TaHfC2 (P-6m2) was studied in RPBE, where its enthalpy of formation equals -0.7 eV/atom.
In3GaAsSb3 (Pmm2) was studied in SCAN (remark: doubtful: it includes the strain energy of another functional's geometry), where its enthalpy of formation equals -0.2 eV/atom.
Ni2NCl (P3m1) was studied in AM05, where its enthalpy of formation equals 0.0 eV/atom.
Within DFT-r2SCAN, Y3LiAg2Mg3 (Amm2) is found to have an enthalpy of formation of -0.1 eV/atom.
Within DFT (LDA), NbWMo2S8 (Pmm2) (remark: doubtful: it includes the strain energy of another functional's geometry) is found to have an enthalpy of formation of -1.1 eV/atom.
Within LAK, pilsenite (Bi4Te3) (R-3m) (remark: doubtful: it includes the strain energy of another functional's geometry) is found to have an enthalpy of formation of 0.0 eV/atom.
InGa2P3 (Cmc21) was studied in SevenNet-l3i5 (machine-learned potential), where its enthalpy of formation equals -0.3 eV/atom.
AlP (P63/mmc) was studied in PET-OMat-S (machine-learned potential), where its enthalpy of formation equals -0.4 eV/atom. In experiments on AlP (F-43m), the formation enthalpy is -39.3 kcal/mol (298 K).
Within DFT-r2SCAN, Hf4CN3 (C2/m) (C2/m configuration, 46% heteroatomic pairs) is found to have an enthalpy of formation of -1.8 eV/atom.
GePb2C2Sn (P3m1) was studied in revPBE (remark: doubtful: it includes the strain energy of another functional's geometry), where its enthalpy of formation equals 1.0 eV/atom.
Within PBE+U, Mn2Nb2VO8 (C2/c) is found to have an enthalpy of formation of -2.6 eV/atom.
Within PET-OMAD-S (machine-learned potential), InAl2As2Sb (Imm2) is found to have an enthalpy of formation of -0.3 eV/atom.
chromium(III) telluride (Cr2Te3) (R-3) was studied in DFT-PBE, where its enthalpy of formation equals -0.2 eV/atom.
Within DFT (LDA), HgZnSe2 (P3m1) (remark: doubtful: it includes the strain energy of another functional's geometry) is found to have an enthalpy of formation of -0.3 eV/atom.
cubic sodium bismuthide was studied in PET-MAD-S 1.6 (machine-learned potential), where its enthalpy of formation equals -0.5 eV/atom. In experiments on Na3Bi (P63/mmc), the formation enthalpy is -190.5 kJ/mol.
Co3RuSi4 (R3) was studied in optB88-vdW (remark: doubtful: it includes the strain energy of another functional's geometry), where its enthalpy of formation equals -0.5 eV/atom.